First-principles data

Formula & Case & Theory & Remark & Result \\
\hline
oxidation of the Ge–Si bond in Ge(SiH$_3$)$_3$-SiH$_3$ (a cluster model of SiGe) by aqueous H$_2$O$_2$ in the presence of F⁻ & 3 further explicit waters, etchant at 1 mol/L, its parts already together, a third alternative to the lowest path found, multistep oxidation & ωB97M-V/C-PCM//B3LYP-D4 & this method missed its lab check; ωB97M-V's barriers for Ge and SiGe are far above those from measured etch rates & ΔG‡(25 °C, largest rise from reactants or any earlier minimum) 87.1 kJ/mol \\
aqueous cleavage of the Si-O bond of Si(OSiH3)2(O⁻)-OSiH3 (a cluster model of SiO2 in an alkali) by HF2⁻ & explicit solvation by 3 further H2O, 1 mol dm⁻³ etchant, by an associative mechanism & ωB97M-V/C-PCM//B3LYP-D4 & this method missed its lab check; continuum solvation is poor at so high a charge & ΔG‡(25 °C, largest rise from reactants or any earlier minimum) 50.1 kJ/mol; log₁₀(k$_{TST}$/s⁻¹) per bond (25 °C, [etchant] = 1 M) 4.0 \\
H$_2$O$_2$-mediated cleavage of the Hf–N bond in aqueous solution (O–O bond preserved, oxidised hafnium nitride surface modelled as a HfF$_3$-NHHf(OH)$_3$ cluster) & with 3 extra explicit water molecules and 1 M etchant, route where the new group first attaches to the metal & r2SCAN-D4/SMD//B3LYP-D4 & this method missed its lab check; the metal has fewer neighbors than in many solids, so may react far more easily than its film; the metal may hold too few waters; ωB97M-V's barriers on metals are below measured ones; forms with a further bridge, which can be much lower, were left out & ΔG‡(25 °C, largest rise from reactants or any earlier minimum) 64.1 kJ/mol; log₁₀(k$_{TST}$/s⁻¹) per bond (25 °C, [etchant] = 1 M) 1.6 \\
aqueous-phase HF$_2$⁻ attack cleaving the Ti–N linkage of the Ti(OH)$_3$-NHTi(OH)$_3$ cluster representing an oxidized titanium nitride surface & with 3 extra explicit water molecules and 1 M etchant, route where the new group first attaches to the metal & ωB97M-V/SMD//B3LYP-D4 & this method missed its lab check; the metal has fewer neighbors than in many solids, so may react far more easily than its film; the metal may hold too few waters; ωB97M-V's barriers on metals are below measured ones; forms with a further bridge, which can be much lower, were left out & ΔG‡(25 °C, largest rise from reactants or any earlier minimum) 17.3 kJ/mol; log₁₀(k$_{TST}$/s⁻¹) per bond (25 °C, [etchant] = 1 M) 9.8 \\
the aqueous cleavage of the Si-N bond of Si(NHSiH3)2(NH2)-NH2 (a cluster model of silicon nitride) by F⁻ with NH4⁺ & 3 further explicit waters, etchant at 1 mol/L, its parts already together, an alternative to the lowest path found, associative path & ωB97M-V/SMD//B3LYP-D4 & this method missed its lab check; ωB97M-V's Si-N barriers are far below those from measured etch rates & ΔG‡(25 °C, largest rise from reactants or any earlier minimum) 44.1 kJ/mol \\
Si–N bond cleavage in SiF$_3$-NHSiH$_3$ (silicon nitride cluster model) via acid hydrolysis with aqueous H$_3$O⁺ & etchant 1 mol dm⁻³, 1 additional explicit solvent water, associative mechanism & r2SCAN-D4/SMD//B3LYP-D4 & this method missed its lab check; with so few waters the barrier may be far off; ωB97M-V's Si-N barriers are far below those from measured etch rates & ΔG‡(25 °C, largest rise from reactants or any earlier minimum) 57.2 kJ/mol; log₁₀(k$_{TST}$/s⁻¹) per bond (25 °C, [etchant] = 1 M) 2.8 \\
Si-N bond-breaking reaction in wet etching of silicon nitride (modeled as a Si(NHSiH$_3$)(NH$_2$)$_2$-NH$_2$ cluster) by aqueous HF$_2$⁻ with NH$_4$⁺ & reactants plus 3 explicit H2O, preformed etchant complex conc. 1 M, associative mechanism & ωB97M-V/C-PCM//B3LYP-D4 & this method missed its lab check; ωB97M-V's Si-N barriers are far below those from measured etch rates & ΔG‡(25 °C, largest rise from reactants or any earlier minimum) 39.0 kJ/mol; log10 of the Eyring rate constant per bond (s⁻¹) at 25 °C and 1 M preassociated etchant 6.0 \\
Sc–O scission reaction between H$_3$PO$_4$ and a water-solvated scandium silicate cluster (Sc(OH)$_2$(H$_2$O)-OSi(OH)$_3$) & extra explicit H2O: 3, etchant: 1 mol/L, path: alternative to lowest found, mechanism: metal binds incoming group first & LC-ωPBE-D3(BJ)/SMD//B3LYP-D4 & this method missed its lab check; the metal has fewer neighbors than in many solids, so may react far more easily than its film; the metal may hold too few waters; ωB97M-V's barriers on metals are below measured ones; forms with a further bridge, which can be much lower, were left out & ΔG‡(25 °C, largest rise from reactants or any earlier minimum) 63.6 kJ/mol \\